Computed values

1. amorphous InGaZnO4 (cooled at 270 K/ps), O atom (bonded to 1 Ga and 3 Zn; 3.59 Å from the defect) at interstitial H (charge -1; as a hydroxyl; nearest metals Zn at 2.5 Å, Ga at 2.8 Å, In at 2.9 Å, Zn at 3.0 Å and Ga at 3.1 Å): HSE06 on r2SCAN geometries (remark: such values missed their lab check; a learned potential made the glass; metals trap two of the electrons, and in HSE06 such forms are almost never as stable as charge +1; includes a lasting rearrangement of the glass) ¹⁷O quadrupolar coupling constant C_Q -2.24 MHz